Calculations on IrAsP (space group P21/c) with r²SCAN yield a temperature coefficient of the conduction band edge at 300 K (fixed lattice) of -0.21 meV/K, a ZPR_c at fixed lattice constants of -38 meV and an electron–phonon renormalisation of the conduction band minimum at 300 K with fixed lattice parameters of -79 meV.